crystal, system, functional, (+/2+) CTL above the VBM [eV], (+/2+) CTL below the CBM [eV], (0/+) CTL above the VBM [eV], (0/+) CTL below the CBM [eV], (−/0) CTL above the VBM [eV], (−/0) CTL below the CBM [eV]
diamond (carbon), Sn–vacancy pair, HSE06 hybrid DFT, 0.02, 5.29, 0.68, 4.63, 2.28, 3.03